DFT results

Calculations on PdKRb2Cl5F [Cm, no. 8] with r²SCAN yield a volume of 27.3 Å³ per atom.